crystal & symmetry & theory & excess enthalpy over a mechanical mixture of Pm LaAlSe$_2$ and Pm LaAlS$_2$ [meV atom⁻¹] \\
\hline
monoclinic AlLaSeS & Pm, No. 6 & RPA@r2SCAN & 32.29 \\